## TaS2 on Ge(110)
r²SCAN with HSE06 band edges results
remark: this method failed its lab check
n-SBH: 0.34 eV
p-SBH: 0.32 eV

## InAs(110) [F-43m] deposited on Y₂O₃(110) [Ia-3]
r²SCAN+rVV10 results
interfacial work of separation: 0.64 J m⁻²
shortest interfacial contact distance: 2.18 Å
interfacial dipole energy: 1.69 eV